Computed values

Q: What does harmonic transition-state theory on rev-vdW-DF2 give for the surface reaction CH2NH2_ads → CH2NH_ads + H_ads on NiSi(010) terminated by both Ni and Si atoms (axis convention b < a < c) (remark: this method missed its lab check on barriers)?
A: The log₁₀ of the forward rate constant kf (s⁻¹) at 200 °C is 5.5, the log₁₀ of the forward rate constant kf (s⁻¹) at 300 °C is 6.8, the log₁₀ of the forward rate constant kf (s⁻¹) at 400 °C is 7.8 and the log10(k_rev/s⁻¹) at 300 °C, per site at unit coverages is 4.1.

Q: What does harmonic transition-state theory on rev-vdW-DF2 give for SiH2Cl2* dissociation to SiH2Cl* + Cl* on the (111) face of Si-terminated CoSi2 carrying 1.8 PF3 per nm² (1.12 nm² cell) (remark: this method missed its lab check on clean surfaces' barriers)?
A: The log₁₀ of the forward rate constant kf (s⁻¹) at 200 °C is 4.5, the log₁₀ of the forward rate constant kf (s⁻¹) at 300 °C is 5.8, the log₁₀ of the forward rate constant kf (s⁻¹) at 400 °C is 6.7, the log10(k_rev/s⁻¹) at 300 °C, per site at unit coverages is 1.3 and the log₁₀ of the reaction probability per gas-surface collision at 300 °C, without blocking by the layer is -6.5.

Q: What does harmonic transition-state theory on r2SCAN+rVV10//rev-vdW-DF2 give for the reaction Ir(EtCp)(chd)* → Ir(chd)* + (EtCp)* on Ir(211) precovered with 7.7 NH per nm² (1.82 nm² cell, chd: 1,3-cyclohexadiene) (remark: the same calculation in rev-vdW-DF2 missed its lab check on clean surfaces' barriers; an adsorbate's ring lies on the surface, and has nearly left its metal; may be too fast, as any rise to the separated fragments isn't counted)?
A: The log₁₀ of the forward rate constant kf (s⁻¹) at 200 °C is 9.4, the log₁₀ of the forward rate constant kf (s⁻¹) at 300 °C is 10.2 and the log₁₀ of the forward rate constant kf (s⁻¹) at 400 °C is 10.7.

Q: What does harmonic transition-state theory on RPBE//rev-vdW-DF2 give for the dissociation of adsorbed CH3CH(CH3)OH into adsorbed CH3CH(CH3)O and H on CO-precovered Mo(110) (10.7 CO per nm²) (1.12 nm² cell) (remark: may be too fast, as any rise to the separated fragments isn't counted; the reactant is unbound in this method, so this means little)?
A: The log₁₀ of the forward rate constant kf (s⁻¹) at 200 °C is -15.3, the log₁₀ of the forward rate constant kf (s⁻¹) at 300 °C is -10.8 and the log₁₀ of the forward rate constant kf (s⁻¹) at 400 °C is -7.7.

Task: estimate the harmonic transition-state theory on optB88-vdW//rev-vdW-DF2 result for the surface reaction AlH(CH3)I* → AlH(CH3)* + I* over η2-CuAl(001) (Al/Cu termination, b < c < a setting) (remark: the same calculation in rev-vdW-DF2 missed its lab check on barriers).
Answer: log₁₀ of the forward rate constant kf (s⁻¹) at 200 °C 11.1, log₁₀ of the forward rate constant kf (s⁻¹) at 300 °C 11.4, log₁₀ of the forward rate constant kf (s⁻¹) at 400 °C 11.7, log10(k_rev/s⁻¹) at 300 °C, per site at unit coverages 9.9 and log10 of the fraction of gas-phase collisions with the surface that lead to reaction at 300 °C 0.0

Task: estimate the harmonic transition-state theory on optB88-vdW//rev-vdW-DF2 result for Al(CH3)2Cl(ads) → Al(CH3)2(ads) + Cl(ads) over Cl-precovered (7.5 per nm²) Al/Ni-terminated NiAl(110) (0.94 nm² cell) (remark: the same calculation in rev-vdW-DF2 missed its lab check on clean surfaces' barriers; the layer rearranges into a higher form than its reference, and a lower one may exist; an adsorbed state may be short-lived; no saddle was found on the path; may be too fast, as any rise to the separated fragments isn't counted).
Answer: log₁₀ of the forward rate constant kf (s⁻¹) at 200 °C 3.5, log₁₀ of the forward rate constant kf (s⁻¹) at 300 °C 5.3 and log₁₀ of the forward rate constant kf (s⁻¹) at 400 °C 6.6

Task: estimate the harmonic transition-state theory on r2SCAN+rVV10//rev-vdW-DF2 result for Rh(PF3)* dissociation into Rh* and PF3* on P-precovered Rh(111) (6.0 P/nm²) (1.01 nm² cell) (remark: the same calculation in rev-vdW-DF2 missed its lab check on clean surfaces' barriers; the barrier may be too high, as the path starts above the reactants' lowest state; the slab's lower magnetic state isn't used).
Answer: log₁₀ of the forward rate constant kf (s⁻¹) at 200 °C 4.5, log₁₀ of the forward rate constant kf (s⁻¹) at 300 °C 5.8 and log₁₀ of the forward rate constant kf (s⁻¹) at 400 °C 6.8

Q: What does harmonic transition-state theory on RPBE//rev-vdW-DF2 give for the conversion of adsorbed CH3C(CH2)(CH3)NH2 and adsorbed oxygen into adsorbed CH3C(CH)(CH3)NH2 and adsorbed OH on W(110)?
A: The log10 of the site-normalized forward rate constant in s⁻¹ at unit coverages, 200 °C is -0.7, the log10 of the site-normalized forward rate constant in s⁻¹ at unit coverages, 300 °C is 1.7, the log10 of the site-normalized forward rate constant in s⁻¹ at unit coverages, 400 °C is 3.4 and the log10(k_rev/s⁻¹) at 300 °C, per site at unit coverages is 7.3.

Task: estimate the harmonic transition-state theory on rev-vdW-DF2 result for the reaction Si3H8* → SiH3SiHSiH3* + H* on Si-terminated tetragonal WSi2(112) precovered with 9.6 CO per nm² (1.24 nm² cell) (remark: this method missed its lab check on clean surfaces' barriers; the surface itself rearranges; the layer rearranges into a lower form than its reference; the layer has a lower arrangement that the search missed; counts from the reactant's rearranged layer; the top may be too high, as its layer is in a higher form than the reactant's; the search may have missed a lower arrangement of the layer; may include a further rebuilding of the surface; the layer is metastable).
Answer: log₁₀ of the forward rate constant kf (s⁻¹) at 200 °C -10.8, log₁₀ of the forward rate constant kf (s⁻¹) at 300 °C -6.8 and log₁₀ of the forward rate constant kf (s⁻¹) at 400 °C -4.1

Task: estimate the harmonic transition-state theory on optB88-vdW//rev-vdW-DF2 result for the reaction CoCp(CO)2* → Co(CO)2* + (Cp)* on Co(0001) (remark: the same calculation in rev-vdW-DF2 missed its lab check on barriers; the path may rise further; only an estimate, as no saddle converged).
Answer: log₁₀ of the forward rate constant kf (s⁻¹) at 200 °C 0.5, log₁₀ of the forward rate constant kf (s⁻¹) at 300 °C 2.7, log₁₀ of the forward rate constant kf (s⁻¹) at 400 °C 4.3, log10(k_rev/s⁻¹) at 300 °C, per site at unit coverages 1.1 and log10 of the fraction of gas-phase collisions with the surface that lead to reaction at 300 °C 0.0

Q: What does harmonic transition-state theory on r2SCAN+rVV10//rev-vdW-DF2 give for the reaction Al(N(CH3)2)(EtCp)* → Al(N(CH3)2)* + (EtCp)* on Al/Co-terminated CoAl(110) (remark: the same calculation in rev-vdW-DF2 missed its lab check on barriers; an adsorbate's ring lies on the surface, and has nearly left its metal; the program warned about an electronic state; the slab's lower magnetic state isn't used)?
A: The log₁₀ of the forward rate constant kf (s⁻¹) at 200 °C is 7.6, the log₁₀ of the forward rate constant kf (s⁻¹) at 300 °C is 8.8 and the log₁₀ of the forward rate constant kf (s⁻¹) at 400 °C is 9.6.

Q: What does harmonic transition-state theory on rev-vdW-DF2 give for the reaction Si2H6* → 2 SiH3* on Si-terminated C54-TiSi2(111) precovered with 3.9 (Cp) per nm² (1.82 nm² cell) (remark: this method missed its lab check on clean surfaces' barriers; the layer has a lower arrangement that the search missed)?
A: The log₁₀ of the forward rate constant kf (s⁻¹) at 200 °C is -2.3, the log₁₀ of the forward rate constant kf (s⁻¹) at 300 °C is -0.2, the log₁₀ of the forward rate constant kf (s⁻¹) at 400 °C is 1.4 and the log₁₀ of the reaction probability per gas-surface collision at 300 °C, without blocking by the layer is -12.9.

Task: estimate the harmonic transition-state theory on optB88-vdW//rev-vdW-DF2 result for the reaction AlI* → Al* + I* on Al-terminated D023-ZrAl3(110) (remark: the same calculation in rev-vdW-DF2 missed its lab check on barriers).
Answer: log₁₀ of the forward rate constant kf (s⁻¹) at 200 °C 10.4, log₁₀ of the forward rate constant kf (s⁻¹) at 300 °C 10.8, log₁₀ of the forward rate constant kf (s⁻¹) at 400 °C 11.0, log10(k_rev/s⁻¹) at 300 °C, per site at unit coverages 7.0 and log10 of the fraction of gas-phase collisions with the surface that lead to reaction at 300 °C 0.0

Q: What does harmonic transition-state theory on optB88-vdW//rev-vdW-DF2 give for the reaction CHC(C)CC* → CCCC* + CH* on Al/Ru-terminated RuAl(110) (remark: the same calculation in rev-vdW-DF2 missed its lab check on barriers)?
A: The log₁₀ of the forward rate constant kf (s⁻¹) at 200 °C is 9.8, the log₁₀ of the forward rate constant kf (s⁻¹) at 300 °C is 10.4, the log₁₀ of the forward rate constant kf (s⁻¹) at 400 °C is 10.9 and the log10(k_rev/s⁻¹) at 300 °C, per site at unit coverages is 1.9.

Task: estimate the harmonic transition-state theory on rev-vdW-DF2 result for the reaction Al(iPr-amd)I2* → Al(iPr-amd)I* + I* on Al/Cu-terminated θ-CuAl2(101) (iPr-amd: N,N'-diisopropylacetamidinate) (remark: this method missed its lab check on barriers).
Answer: log₁₀ of the forward rate constant kf (s⁻¹) at 200 °C 11.6, log₁₀ of the forward rate constant kf (s⁻¹) at 300 °C 11.8, log₁₀ of the forward rate constant kf (s⁻¹) at 400 °C 11.9, log10(k_rev/s⁻¹) at 300 °C, per site at unit coverages 7.1 and log10 of the fraction of gas-phase collisions with the surface that lead to reaction at 300 °C 0.0

Task: estimate the harmonic transition-state theory on r2SCAN+rVV10//rev-vdW-DF2 result for the reaction Hf(N(CH3)2)2Cp(NH)* + H* → Hf(N(CH3)2)Cp(NH)* + HN(CH3)2* on Hf/N-terminated HfN(100) (remark: the same calculation in rev-vdW-DF2 missed its lab check on barriers; the barrier may be far too high, as the path may not begin at the reactant's lowest pose).
Answer: log10 of the site-normalized forward rate constant in s⁻¹ at unit coverages, 200 °C -9.6, log10 of the site-normalized forward rate constant in s⁻¹ at unit coverages, 300 °C -5.7, log10 of the site-normalized forward rate constant in s⁻¹ at unit coverages, 400 °C -2.9 and log10(k_rev/s⁻¹) at 300 °C, per site at unit coverages -0.5

Q: What does harmonic transition-state theory on r2SCAN+rVV10//rev-vdW-DF2 give for the reaction (CH3)2NNH2* → CH3N(CH2)NH2* + H* on Ru(0001) precovered with 3.1 Me-amd per nm² (1.59 nm² cell, Me-amd: N,N'-dimethylacetamidinate) (remark: the same calculation in rev-vdW-DF2 missed its lab check on clean surfaces' barriers; may be too fast, as any rise to the separated fragments isn't counted)?
A: The log₁₀ of the forward rate constant kf (s⁻¹) at 200 °C is 8.0, the log₁₀ of the forward rate constant kf (s⁻¹) at 300 °C is 8.8 and the log₁₀ of the forward rate constant kf (s⁻¹) at 400 °C is 9.4.

Q: What does harmonic transition-state theory on rev-vdW-DF2 give for the reaction Ru(chd)(CO)3* → Ru(cyclo[CH2CHCHCHCHCH])(CO)3* + H* on Ru/Si-terminated CsCl-type RuSi(110) (chd: 1,3-cyclohexadiene) (remark: this method missed its lab check on barriers; the barrier may be too low, as DFT didn't follow the whole path; the barrier may be far too high, as the path may not begin at the reactant's lowest pose)?
A: The log₁₀ of the forward rate constant kf (s⁻¹) at 200 °C is -6.1, the log₁₀ of the forward rate constant kf (s⁻¹) at 300 °C is -2.4, the log₁₀ of the forward rate constant kf (s⁻¹) at 400 °C is 0.2 and the log10 of the fraction of gas-phase collisions with the surface that lead to reaction at 300 °C is -5.9.

Task: estimate the harmonic transition-state theory on RPBE//rev-vdW-DF2 result for SiCl4* → SiCl3* + Cl* on Si-terminated Mo3Si(110) with 4.4 Cl nm⁻² preadsorbed (1.35 nm² cell) (remark: DFT didn't follow the whole path; the reactant is unbound in this method, so this means little).
Answer: log₁₀ of the forward rate constant kf (s⁻¹) at 200 °C 5.8, log₁₀ of the forward rate constant kf (s⁻¹) at 300 °C 6.9 and log₁₀ of the forward rate constant kf (s⁻¹) at 400 °C 7.6

Q: What does harmonic transition-state theory on r2SCAN+rVV10//rev-vdW-DF2 give for the reaction Al(C2H5)2(Cp)* → Al(C2H5)2* + (Cp)* on Al/Ir-terminated IrAl(110) (remark: the same calculation in rev-vdW-DF2 missed its lab check on barriers; an adsorbate's ring lies on the surface, and has nearly left its metal)?
A: The log₁₀ of the forward rate constant kf (s⁻¹) at 200 °C is 4.1, the log₁₀ of the forward rate constant kf (s⁻¹) at 300 °C is 6.0 and the log₁₀ of the forward rate constant kf (s⁻¹) at 400 °C is 7.4.

Task: estimate the harmonic transition-state theory on RPBE//rev-vdW-DF2 result for the reaction Ni(tmeda)(CH3)Cl* + H* → Ni(tmeda)Cl* + CH4* on Al-terminated Ni2Al3(10-11) (tmeda: tetramethylethylenediamine) (remark: a bond is so stretched that an adsorbate may be little more than its pieces; the barrier may be far too high, as the path may not begin at the reactant's lowest pose; only an estimate, as no saddle converged; further bonds break past the saddle).
Answer: log10 of the site-normalized forward rate constant in s⁻¹ at unit coverages, 200 °C -10.7, log10 of the site-normalized forward rate constant in s⁻¹ at unit coverages, 300 °C -6.4 and log10 of the site-normalized forward rate constant in s⁻¹ at unit coverages, 400 °C -3.3

Task: estimate the harmonic transition-state theory on optB88-vdW//rev-vdW-DF2 result for the reaction Rh(CH2CHCH2)(CO)2* → Rh(CO)2* + CH2CHCH2* on Si-terminated MnP-type RhSi(011) (axes b < a < c) precovered with 3.8 N(CH3)2 per nm² (1.58 nm² cell) (remark: the same calculation in rev-vdW-DF2 missed its lab check on clean surfaces' barriers; the saddle is mainly another motion than the bond's breaking; may be too fast, as any rise to the separated fragments isn't counted).
Answer: log₁₀ of the forward rate constant kf (s⁻¹) at 200 °C 8.2, log₁₀ of the forward rate constant kf (s⁻¹) at 300 °C 9.3, log₁₀ of the forward rate constant kf (s⁻¹) at 400 °C 10.0 and log₁₀ of the reaction probability per gas-surface collision at 300 °C, without blocking by the layer 0.0

Task: estimate the harmonic transition-state theory on RPBE//rev-vdW-DF2 result for the reaction Si3H8* → SiH3SiH2* + SiH3* on Co/Si-terminated CoSi(100) precovered with 4.3 PF3 per nm² (1.17 nm² cell) (remark: only an estimate, as no saddle converged).
Answer: log₁₀ of the forward rate constant kf (s⁻¹) at 200 °C -4.8, log₁₀ of the forward rate constant kf (s⁻¹) at 300 °C -1.7, log₁₀ of the forward rate constant kf (s⁻¹) at 400 °C 0.4, log10(k_rev/s⁻¹) at 300 °C, per site at unit coverages 1.9 and log₁₀ of the reaction probability per gas-surface collision at 300 °C, without blocking by the layer -20.6

Q: What does harmonic transition-state theory on r2SCAN+rVV10//rev-vdW-DF2 give for the splitting of surface-bound NiCl2 into adsorbed NiCl and one chlorine adatom on the silicon-terminated (111) face of NiSi2 precovered with 15.6 nickel atoms per square nanometer (1.15 nm² cell) (remark: the same calculation in rev-vdW-DF2 missed its lab check on clean surfaces' barriers)?
A: The log₁₀ of the forward rate constant kf (s⁻¹) at 200 °C is 7.7, the log₁₀ of the forward rate constant kf (s⁻¹) at 300 °C is 8.5, the log₁₀ of the forward rate constant kf (s⁻¹) at 400 °C is 9.1, the log10(k_rev/s⁻¹) at 300 °C, per site at unit coverages is 11.9 and the log10 of the fraction of gas-phase collisions with the surface that lead to reaction at 300 °C is 0.0.

Q: What does harmonic transition-state theory on r2SCAN+rVV10//rev-vdW-DF2 give for cleavage of SiH2I2* into SiHI2* + H* on a δ-Ni2Si(100) slab (cell axes b < a < c) terminated by Ni and pre-covered by 13.4 Si per nm² (1.05 nm² cell) (remark: the same calculation in rev-vdW-DF2 missed its lab check on clean surfaces' barriers; the surface itself rearranges)?
A: The log₁₀ of the forward rate constant kf (s⁻¹) at 200 °C is 9.9, the log₁₀ of the forward rate constant kf (s⁻¹) at 300 °C is 10.4, the log₁₀ of the forward rate constant kf (s⁻¹) at 400 °C is 10.8, the log10(k_rev/s⁻¹) at 300 °C, per site at unit coverages is -6.2 and the log10 of the fraction of gas-phase collisions with the surface that lead to reaction at 300 °C is -1.2.

Task: estimate the harmonic transition-state theory on RPBE//rev-vdW-DF2 result for the reaction SiH3N(CH3)2* → SiH2N(CH3)2* + H* on Si-terminated tetragonal MoSi2(112) precovered with 3.6 (Cp) per nm² (1.65 nm² cell) (remark: the layer rearranges into a higher form than its reference, and a lower one may exist; the search may have missed a lower arrangement of the layer; may be too fast, as any rise to the separated fragments isn't counted; the reactant is unbound in this method, so this means little).
Answer: log₁₀ of the forward rate constant kf (s⁻¹) at 200 °C -10.7, log₁₀ of the forward rate constant kf (s⁻¹) at 300 °C -7.1 and log₁₀ of the forward rate constant kf (s⁻¹) at 400 °C -4.5

Task: estimate the harmonic transition-state theory on r2SCAN+rVV10//rev-vdW-DF2 result for SiClI* → SiCl* + I* on the Sc/Si-terminated ScSi(010) surface (lattice constants c < a < b) (remark: the same calculation in rev-vdW-DF2 missed its lab check on barriers).
Answer: log₁₀ of the forward rate constant kf (s⁻¹) at 200 °C 9.8, log₁₀ of the forward rate constant kf (s⁻¹) at 300 °C 10.4 and log₁₀ of the forward rate constant kf (s⁻¹) at 400 °C 10.7